Within r2SCAN with spin–orbit coupling, AcClTl (R3̄m) is found to have a valence split off energy of 0.87 eV, a valence spin splitting of 0.00 meV, a valence spin splitting coefficient α of 0.00 eV Å, a conduction spin splitting of 0.00 meV and a conduction spin splitting coefficient α of 0.00 eV Å.
BeSe₂Zn (Pmn2₁) was studied in r2SCAN with spin–orbit coupling, where its valence split off energy equals 0.39 eV, its valence spin splitting equals 0.00 meV, its valence spin splitting coefficient α equals 0.27 eV Å and its conduction spin splitting equals 0.00 meV.